Q: What does r²SCAN give for B2CaF8 [No. 126]?
A: The net magnetic moment μ is 0.00 μB/atom.

Q: What does r²SCAN give for SiW3Zr2 [No. 212]?
A: The net magnetic moment μ is 0.00 μB/atom.

Q: What does r2SCAN+rVV10 give for CuSnTh [No. 194] (remark: the magnetic order is undecided)?
A: The net magnetic moment μ is 0.13 μB/atom.

Task: estimate the r²SCAN result for IrLaOSi [No. 129].
Answer: net magnetic moment μ 0.00 μB/atom

Q: What does r²SCAN give for AlLaO6ScY [No. 7]?
A: The net magnetic moment μ is 0.00 μB/atom.

Q: What does r²SCAN give for Hf2N3Ta4 [No. 136]?
A: The net magnetic moment μ is 0.00 μB/atom.

Q: What does r2SCAN+rVV10 give for Br2C3O3Ru [No. 12]?
A: The net magnetic moment μ is 0.00 μB/atom.

Task: estimate the r²SCAN result for CoSc6Te2 [No. 189].
Answer: net magnetic moment μ 0.00 μB/atom